| compound | system | theory | remark | result |
|---|---|---|---|---|
| dimer-reconstructed Si(100)-(2×1) surface with each dimer atom capped by one H | etch step (*Si)2(*SiH)GeF + HF(g) + H2O(g) → (*Si)(*SiH)GeF2 + *SiH + H2O(g) (HF breaking the Ge-Si back bond, with H2O as the proton's relay; Ge in place of the reacting Si atom), surface unit cell of 1.18 nm² | transition-state theory on ωB97M-V//r²SCAN+rVV10 | r2SCAN+rVV10 missed its lab check on barriers | log10 of the rate constant (s⁻¹) from the adsorbed state at 25 °C -21.8; log10 of the rate constant (s⁻¹) from the adsorbed state at 250 °C -7.4; log10 of the rate constant (s⁻¹) from the adsorbed state at 600 °C 0.2 |
| low-cristobalite SiO₂(101) with 4.9 single silanol groups per square nanometre | reaction O-Hf(NEt2)3* → O-Hf(NEt2)(NEtCHMe)* + HNEt2 (hydrogen transfer between ligands; following O-H* + Hf(NEt2)4 → O-Hf(NEt2)3* + HNEt2; the grafted Hf is bonded to one O and one OH of the surface), surface cell area 1.63 nm² | transition-state theory on RPBE//r²SCAN+rVV10 | not checked against measurements; the products lie above the transition state | log10 of the rate constant in s⁻¹ at 100 °C -5.8; log10 of the rate constant in s⁻¹ at 200 °C -1.8; log10 of the rate constant in s⁻¹ at 300 °C 0.8; log10 of the rate constant in s⁻¹ at 400 °C 2.6 |